Calculated properties

F1 Hf1 N1 (100) (space group #31), 8.3 Å film by optB88-vdW → calculated band-gap energy 2.03 eV
In1 Se1 (space group #160), sheet, 2 layers by PBEsol+D3(BJ) → calculated minimum direct band gap 1.134 eV; vs expt.: bulk In1 Se1 (rhombohedral, R3m): smallest direct gap = 1.35 eV
α-cristobalite GeO2 (space group P41212), (001) surface, 10.8 Å film by PBE → E_vac − E_CBM 5.82 eV
Bi1 Sb1 Te3 (space group #11), sheet, 2 layers by rVV10 → calculated minimum direct band gap 0.532 eV
Si2CGe (space group P3m1) by PET-OMAD-S (machine-learned potential) → volume 15.0 Å^3/atom
ordered Ta0.5Nb0.5P (space group #44), substitutional S on the P site (SP) (next to 4 Nb and 2 Ta), 1 in 18 by r²SCAN (remark: doubtful) → substitution energy -0.33 eV
alpha-quartz SiO2 (0001), 7.3 Å film by r²SCAN → E_vac − E_CBM 4.52 eV; vs expt.: SiO2 (amorphous): electron affinity = 0.9 eV (298 K)
ordered Ga0.5Al0.5N (100) (space group #31), 4.8 Å film by PBE → E_vac − E_CBM 3.88 eV
Br2 Pb1 (space group #64), sheet, 3 layers by r2SCAN+rVV10 → ionization potential 7.18 eV
C6 Ta5 Zr1 (space group #164), neutral vacant Ta site (VTa) (site 2 of 3), 36-atom cell by r²SCAN → average outward breathing displacement of the defect's nearest neighbours 0.048 Å, greatest distance moved by any host atom 0.101 Å
Sr2Ag2AsPb (space group P-6m2), (11-20) surface, 9.4 Å film by PBE → electronic DOS in a window of about ±0.2 eV centered on the Fermi energy 0.677 states/eV per atom
Ge7 Si1 Sn4 (space group #156) by r²SCAN → electronic DOS in a window of about ±0.4 eV centered on the Fermi energy 0.112 states/eV per atom
orthorhombic AgF2, sheet, 2 layers by vdW-DF → energy of cleavage 0.61 J m-2
Al2 Cu1 Mg1 (space group #63) by r²SCAN → electronic DOS in a window of about ±0.2 eV centered on the Fermi energy 0.265 states/eV per atom
ordered Sc0.5In0.5N (space group #156) by PET-OMat-S (machine-learned potential) → E_f -0.83 eV/atom
Al2 Ga1 O6 Sc1 (space group #146) by PBEsol → reciprocal of the direction-averaged inverse hole effective mass 1.681 m_e